Computed values

- antipolar o-Hf0.5Zr0.5O2 (Pbca) with Si substituted at 6.25% of the cation sites, epitaxially strained to the (111) plane of the polar phase at -3% biaxial strain, in its own lowest-energy orientation, single Hf15Zr15Si2O64 SQS: r²SCAN+rVV10 effective coordination number of Si 5.1, average length of bonds to Si 1.792 angstrom, effective coordination number of Hf 6.7, average length of bonds to Hf 2.114 angstrom, effective coordination number of Zr 6.7, average length of bonds to Zr 2.125 angstrom
- monoclinic (P21/c) HfO2 with Si on 12.5% of the cation sites, with the dopants filling adjacent cation planes in turn, normal to the polar phase's a axis, stress-free, Hf28Si4O64 cell: r²SCAN+rVV10 effective coordination number of Si 4.6, average length of bonds to Si 1.729 angstrom, effective coordination number of Hf 6.4, average length of bonds to Hf 2.111 angstrom, effective coordination number of O 2.9, average length of bonds to O 2.028 angstrom
- anatase TiO2 with 1 Si for Ti in 8 formula units, (001) film at -2% biaxial strain, space group P-42m: r²SCAN+rVV10 (remark: not checked against measurements; its symmetry isn't settled) effective coordination number of Si 6, maximum displacement of silicon atoms from their ideal sites 0.00 angstrom, maximum displacement of oxygen atoms from their ideal sites 0.22 angstrom
- rutile cell of 8 TiO2 formula units in which silicon replaces 1 of the titanium atoms, (110) epitaxy on SnO2, misfit fully accommodated elastically, film symmetry P1: r²SCAN+rVV10 (remark: not checked against measurements; for one orientation of the dopants) effective coordination number of Si 4, maximum displacement of silicon atoms from their ideal sites 0.67 angstrom, maximum displacement of oxygen atoms from their ideal sites 0.47 angstrom
- HfO2:Si (9.38 cat%) in the monoclinic P21/c phase, fully relaxed Hf29Si3O64 supercell, one special quasi-random structure: r²SCAN+rVV10 (remark: the monoclinic phase is strongly distorted) effective coordination number of Si 4.6, average length of bonds to Si 1.740 angstrom, effective coordination number of Hf 6.3, average length of bonds to Hf 2.107 angstrom, effective coordination number of O 2.9, average length of bonds to O 2.042 angstrom
- ZrO2:Si (6.25 cat%) in the monoclinic P21/c phase, epitaxially strained to the (111) plane of the polar phase at 0% biaxial strain, in its own lowest-energy orientation, single Zr30Si2O64 SQS: r²SCAN+rVV10 (remark: the monoclinic phase is strongly distorted) effective coordination number of Si 4.0, average length of bonds to Si 1.666 angstrom, effective coordination number of Zr 6.1, average length of bonds to Zr 2.126 angstrom, effective coordination number of O 2.9, average length of bonds to O 2.072 angstrom
- rutile TiO2–SiO2 with (100) superlattice ordering, 2 and 2 cation planes in turn, stress-free, space group Pmn21: r²SCAN+rVV10 (remark: not checked against measurements) effective coordination number of Si 6, maximum displacement of silicon atoms from their ideal sites 0.10 angstrom, maximum displacement of oxygen atoms from their ideal sites 0.19 angstrom
- antipolar orthorhombic (Pbca) ZrO2 with Si on 12.5% of the cation sites, with the dopants filling adjacent cation planes in turn, normal to the polar phase's a axis, unstrained Zr28Si4O64 supercell: r²SCAN+rVV10 effective coordination number of Si 4.5, average length of bonds to Si 1.731 angstrom, effective coordination number of Zr 6.7, average length of bonds to Zr 2.143 angstrom, effective coordination number of O 2.9, average length of bonds to O 2.047 angstrom
- rutile TiO2–SiO2 with (110) superlattice ordering, 1 and 3 cation planes in turn, stress-free, space group Pmm2: r²SCAN+rVV10 (remark: not checked against measurements) effective coordination number of Si 5.9, maximum displacement of silicon atoms from their ideal sites 0.11 angstrom, maximum displacement of oxygen atoms from their ideal sites 0.17 angstrom
- polar o-HfO2 with 6.25% of the cations replaced by Si, film orientation (111), -2% biaxial strain, Hf30Si2O64 simulation cell, one quasi-random structure: r²SCAN+rVV10 effective coordination number of Si 5.3, average length of bonds to Si 1.789 angstrom, effective coordination number of Hf 6.5, average length of bonds to Hf 2.104 angstrom, effective coordination number of O 3.1, average length of bonds to O 2.069 angstrom
- Pbca-phase Hf0.5Zr0.5O2:Si (Si on 6.25% of cation sites) containing uncompensated vacancies on 3.12% of O sites, fully relaxed Hf15Zr15Si2O62 supercell, one special quasi-random structure: r²SCAN+rVV10 effective coordination number of Si 3.7, average length of bonds to Si 1.764 angstrom, effective coordination number of Hf 6.7, average length of bonds to Hf 2.129 angstrom, effective coordination number of Zr 6.4, average length of bonds to Zr 2.139 angstrom
- polar o-Hf0.5Zr0.5O2 with 6.25% of the cations replaced by Si, fully relaxed Hf15Zr15Si2O64 supercell, one special quasi-random structure: r²SCAN+rVV10 effective coordination number of Si 4.9, average length of bonds to Si 1.738 angstrom, effective coordination number of Hf 6.3, average length of bonds to Hf 2.115 angstrom, effective coordination number of Zr 6.5, average length of bonds to Zr 2.133 angstrom
- Hf0.5Zr0.5O2 (polar orthorhombic, Pca2_1) co-doped with Al on 6.25% and Si on 3.12% of cation sites, with charge-compensating vacancies on 1.56% of the O sublattice, fully relaxed Zr15Hf14Al2SiO63 supercell, one special quasi-random structure: r²SCAN+rVV10 (remark: the polar phase is strongly distorted) effective coordination number of Si 5.8, average length of bonds to Si 1.807 angstrom, effective coordination number of O 3.1, average length of bonds to O 2.089 angstrom
- Pbca-phase ZrO2:Si (Si on 3.12% of cation sites) containing uncompensated vacancies on 3.12% of O sites, fully relaxed Zr31SiO62 supercell, one special quasi-random structure: r²SCAN+rVV10 effective coordination number of Si 2.0, average length of bonds to Si 1.756 angstrom, effective coordination number of Zr 6.7, average length of bonds to Zr 2.146 angstrom, effective coordination number of O 3.3, average length of bonds to O 2.133 angstrom
- tetragonal (P42/nmc) HfO2 with Si on 3.12% of the cation sites and Sn on 3.12% of the cation sites, stress-free, one quasi-random Hf30SiSnO64 cell: r²SCAN+rVV10 (remark: the tetragonal cell is distorted, and is tetragonal only on average) effective coordination number of Si 4.0, average length of bonds to Si 1.664 angstrom, effective coordination number of Hf 6.6, average length of bonds to Hf 2.129 angstrom, effective coordination number of Sn 5.8, average length of bonds to Sn 2.070 angstrom
- rutile cell of 16 TiO2 formula units in which silicon replaces 1 of the titanium atoms, stress-free, space group Fmmm: r²SCAN+rVV10 (remark: not checked against measurements) effective coordination number of Si 6, maximum displacement of silicon atoms from their ideal sites 0.00 angstrom, maximum displacement of oxygen atoms from their ideal sites 0.15 angstrom
- polar o-ZrO2 with 6.25% of the cations replaced by Si, fully relaxed Zr30Si2O64 supercell, one special quasi-random structure: r²SCAN+rVV10 effective coordination number of Si 4.8, average length of bonds to Si 1.736 angstrom, effective coordination number of Zr 6.4, average length of bonds to Zr 2.131 angstrom, effective coordination number of O 3.0, average length of bonds to O 2.084 angstrom